First-principles data

formula & case & method & remark & E_B(Ti 2p3/2) (E_F = 0, calibrated to one experimental line) [eV] \\
\hline
bare (001) surface of C54-TiSi2 & surface Ti atom (bonded to H and 8 Si, and to C and Co of the adsorbate; level with the adsorbate-free surface's top heavy atom) beside intact adsorbed CoCp2, coverage 0.64 per nm² & PBEsol ΔSCF on r2SCAN+rVV10 geometries & its lab check passed, but had no case like this; the thin slab distorts; the surface is metastable, as it has a lower form; partly dissociated, with a bond stretched by over 18%; its calibration, in a metal, may not carry over & 453.88 \\